DFT results

- 2H-AlN, Ga–Li defect pair (GaAl–LiAl), charge -1, spin 1/2, about Cs symmetry, nucleus: N with 2 Al at 1.88 Å, 1 Ga at 1.93 Å and 1 Li at 2.36 Å, with the most spin: HSE06 ¹⁴N Fermi contact hyperfine constant 24.8 MHz, ¹⁴N dipolar HFCC A_dip (A∥ = A_iso + 2A_dip) 35.2 MHz, e²Qq/h (¹⁴N) 5.04 MHz, quadrupole asymmetry parameter 0.26, N↑ − N↓ in the atom's Voronoi cell 0.750 electrons, s contribution to the site's PAW-sphere spin magnetisation 0.018 electrons